Computed values

We ran r2SCAN meta-GGA on Y_Al point defect in a-Al₂O₃ sandwiched by Ru(0001) contacts (2.4 Å from the terminating plane of the electrode at interface 1, local bonding 3 O + 2 Ru, density per area 10.5×10¹³ cm⁻²) (remark: one site in one model; only its sign was checked against measurements) and found that its electron barrier shift (positive for an increase in effective work function) is -0.02 eV. When the reaction Ru(C2H5)Cp(CO)2* + O* → Ru(CH3CH)Cp(CO)2* + OH* on Ru(10-15) precovered with 5.9 O per nm² (1.69 nm² cell) is calculated with optB88-vdW//rev-vdW-DF2 (remark: the same calculation in rev-vdW-DF2 missed its lab check on clean surfaces' barriers; the layer rearranges into a higher form than its reference, and a lower one may exist; the search may have missed a lower arrangement of the layer), the barrier height from the separately adsorbed reactants is 1.40 eV. We ran LAK on r2SCAN geometries on a Zn atom (bonded to 4 O; 3.05 Å from the defect) at an O vacancy (charge 0; the missing O was bonded to 3 In; nearest metals In at 1.9 Å, In at 2.0 Å, In at 2.5 Å, Zn at 3.0 Å and Zn at 3.1 Å) in amorphous In-Zn oxide (In:Zn = 2:1) (remark: such values missed their lab check; a learned potential made the glass) and found that its ⁶⁷Zn C_Q is -18.0 MHz. When layered hexagonal (held flat) Al0.75Sc0.25N with Ca on 8.33% of the cation sites and Ti on 8.33% of the cation sites (stress-free, one quasi-random Al28Sc12Ti4Ca4N48 cell) is calculated with DFT-LDA (remark: not checked against measurements), the unit-cell dimension a is 3.441 angstrom and the c-axis lattice constant is 4.273 angstrom.